First-principles data

Calculations on HF + SiF3(NHSiF3) → SiF4 + SiF3(NH2) (in water) (undissociated molecules at 1 mol/L in pure water, no explicit solvent) with ωB97M-V/SMD//B3LYP-D4 (remark: checked against only a few measurements; the continuum hydrates HF too weakly) yield a reaction free energy at 25 °C of -63.9 kJ/mol and a reaction energy (electronic, no ZPE or thermal corrections) of -53.8 kJ/mol.
With LC-ωPBE-D3(BJ)/SMD//B3LYP-D4, we obtain for Cl2 + SiH2(GeH3)2 → SiH2Cl(GeH3) + GeH3Cl (in water) (undissociated molecules at 1 mol/L in pure water, no explicit solvent) (remark: checked against only a few measurements) a reaction free energy at 25 °C of -327.3 kJ/mol.
Calculations on SiH2(CH3)2 + H2O2 → SiH(OH)(CH3)2 + H2O (in water) (undissociated molecules at 1 mol/L in pure water, no explicit solvent) with ωB97M-V/SMD//B3LYP-D4 (remark: checked against only a few measurements) yield a reaction free energy at 25 °C of -430.9 kJ/mol and a reaction energy (electronic, no ZPE or thermal corrections) of -447.2 kJ/mol.
With ωB97M-V/C-PCM//B3LYP-D4, we obtain for H2O2 + Zn(OH)(SH)(H2O)2 → H2O + Zn(OH)(OSH)(H2O)2 (in water) (undissociated molecules at 1 mol/L in pure water, no explicit solvent) (remark: checked against only a few measurements) a reaction free energy at 25 °C of -150.2 kJ/mol.
With LC-ωPBE-D3(BJ)/SMD//B3LYP-D4, we obtain for H2O2 + ZrF3(NH2) → NH3 + ZrF3(OOH) (in water) (undissociated molecules at 1 mol/L in pure water, no explicit solvent) (remark: checked against only a few measurements) a reaction free energy at 25 °C of -71.6 kJ/mol.
With LC-ωPBE-D3(BJ)/SMD//B3LYP-D4, we obtain for the solution-phase reaction H3PO4 + Ti(OH)3(OSiF3) → SiF3(OP(O)(OH)2) + Ti(OH)4 (solvent: water) (undissociated molecules at 1 mol/L in pure water, no explicit solvent) (remark: checked against only a few measurements) a reaction free energy at 25 °C of 42.3 kJ/mol.
Calculations on the solution-phase reaction H3PO4 + Al(OH)2(NH2)(H2O) → NH3 + P(O)(OH)2(OAl(OH)2(H2O)) with water as the solvent (undissociated molecules at 1 mol/L in pure water, no explicit solvent) with ωB97M-V/C-PCM//B3LYP-D4 (remark: checked against only a few measurements) yield a reaction free energy at 25 °C of -18.1 kJ/mol.
Calculations on HBr + Zn(OH)(SeH)(H2O)2 → ZnBr(OH)(H2O)2 + SeH2 (in water) (undissociated molecules at 1 mol/L in pure water, no explicit solvent) with r²SCAN-D4/SMD//B3LYP-D4 (remark: checked against only a few measurements) yield a reaction free energy at 25 °C of -55.3 kJ/mol.
Calculations on the aqueous reaction SiF(SiH3)3 + S(O)2(OH)(OOH) → SiF(SiH3)2(OSiH3) + H2SO4 (undissociated molecules at 1 mol/L in pure water, no explicit solvent) with LC-ωPBE-D3(BJ)/SMD//B3LYP-D4 (remark: checked against only a few measurements) yield a reaction free energy at 25 °C of -532.2 kJ/mol.
Calculations on H2O2 + Si(OH)3(SiH2F) → H2O + Si(OH)3(OSiH2F) (in water) (undissociated molecules at 1 mol/L in pure water, no explicit solvent) with PBE0-D3(BJ)/SMD//B3LYP-D4 (remark: checked against only a few measurements) yield a reaction free energy at 25 °C of -556.6 kJ/mol.
Calculations on the formation of SiF3(OH) and Hf(OH)4 from H2O and SiF3(OHf(OH)3) in an aqueous medium (undissociated molecules at 1 mol/L in pure water, no explicit solvent) with LC-ωPBE-D3(BJ)/SMD//B3LYP-D4 (remark: checked against only a few measurements) yield a reaction free energy at 25 °C of 30.6 kJ/mol.
Calculations on S(O)2(OH)(OOH) + SiH3(GeH3) → H2SO4 + SiH2(OH)(GeH3) (in water) (undissociated molecules at 1 mol/L in pure water, no explicit solvent) with PBE0-D3(BJ)/SMD//B3LYP-D4 (remark: checked against only a few measurements) yield a reaction free energy at 25 °C of -422.9 kJ/mol.
With LC-ωPBE-D3(BJ)/SMD//B3LYP-D4, we obtain for the aqueous reaction SiH3(CH3) + H2O → SiH2(OH)(CH3) + H2 (undissociated molecules at 1 mol/L in pure water, no explicit solvent) (remark: checked against only a few measurements) a reaction free energy at 25 °C of -61.5 kJ/mol.
With r²SCAN-D4/SMD//B3LYP-D4, we obtain for HCl + TiF3(NH2) → NH3 + TiF3Cl (in water) (undissociated molecules at 1 mol/L in pure water, no explicit solvent) (remark: checked against only a few measurements) a reaction free energy at 25 °C of -60.9 kJ/mol.
With r²SCAN-D4/SMD//B3LYP-D4, we obtain for HF + AlCl2(AsH2)(H2O) → AsH3 + AlFCl2(H2O) (in water) (undissociated molecules at 1 mol/L in pure water, no explicit solvent) (remark: checked against only a few measurements; the continuum hydrates HF too weakly) a reaction free energy at 25 °C of -135.6 kJ/mol.
With LC-ωPBE-D3(BJ)/SMD//B3LYP-D4, we obtain for H2O + ZrF3(NH2) → NH3 + ZrF3(OH) (in water) (undissociated molecules at 1 mol/L in pure water, no explicit solvent) (remark: checked against only a few measurements) a reaction free energy at 25 °C of -74.1 kJ/mol.
Calculations on HF + HfF3(NH2) → NH3 + HfF4 (in water) (undissociated molecules at 1 mol/L in pure water, no explicit solvent) with DLPNO-CCSD(T)/CBS//B3LYP-D4 plus ωB97M-V/SMD solvation (remark: checked against only a few measurements; the continuum hydrates HF too weakly) yield a reaction free energy at 25 °C of -114.9 kJ/mol.
With PBE0-D3(BJ)/SMD//B3LYP-D4, we obtain for the aqueous reaction HF + SiF3(C(SiH3)3) → SiF4 + SiH3(CH(SiH3)2) (undissociated molecules at 1 mol/L in pure water, no explicit solvent) (remark: checked against only a few measurements; the continuum hydrates HF too weakly) a reaction free energy at 25 °C of -88.4 kJ/mol.
Calculations on S(O)2(OH)(OOH) + SiF(OH)2(CH2SiH3) → H2SO4 + SiF(OH)2(OCH2SiH3) (in water) (undissociated molecules at 1 mol/L in pure water, no explicit solvent) with DLPNO-CCSD(T)/CBS//B3LYP-D4 plus ωB97M-V/SMD solvation (remark: checked against only a few measurements) yield a reaction free energy at 25 °C of -328.3 kJ/mol.
Calculations on HF + Zr(OH)3(OSiF3) → SiF4 + Zr(OH)4 (in water) (undissociated molecules at 1 mol/L in pure water, no explicit solvent) with ωB97M-V/SMD//B3LYP-D4 (remark: checked against only a few measurements; the continuum hydrates HF too weakly) yield a reaction free energy at 25 °C of 14.1 kJ/mol and a reaction energy (electronic, no ZPE or thermal corrections) of 28.3 kJ/mol.
Calculations on the aqueous reaction HF + C6H10O3Si2 (SMILES O[Si](O)(O[SiH3])c1ccccc1) → SiH3(OH) + C6H7FO2Si (SMILES O[Si](O)(F)c1ccccc1) (undissociated molecules at 1 mol/L in pure water, no explicit solvent) with PBE0-D3(BJ)/SMD//B3LYP-D4 (remark: checked against only a few measurements; the continuum hydrates HF too weakly) yield a reaction free energy at 25 °C of -26.8 kJ/mol.
With ωB97M-V/C-PCM//B3LYP-D4, we obtain for the aqueous reaction Si(OH)2(CH3)(OSi(OH)3) + H2O2 → Si(OH)2(CH3)(OOH) + Si(OH)4 (undissociated molecules at 1 mol/L in pure water, no explicit solvent) (remark: checked against only a few measurements) a reaction free energy at 25 °C of 27.1 kJ/mol.
With DLPNO-CCSD(T)/CBS//B3LYP-D4 plus ωB97M-V/SMD solvation, we obtain for H2O2 + Ge(OH)(SiH3)3 → H2O + Ge(OOH)(SiH3)3 (in water) (undissociated molecules at 1 mol/L in pure water, no explicit solvent) (remark: checked against only a few measurements) a reaction free energy at 25 °C of 1.0 kJ/mol.
Calculations on the aqueous reaction Si(CH3)2(OSiH3)(CH=CH2) + HF → SiF(CH3)2(CH=CH2) + SiH3(OH) (undissociated molecules at 1 mol/L in pure water, no explicit solvent) with PBE0-D3(BJ)/SMD//B3LYP-D4 (remark: checked against only a few measurements; the continuum hydrates HF too weakly) yield a reaction free energy at 25 °C of -32.3 kJ/mol.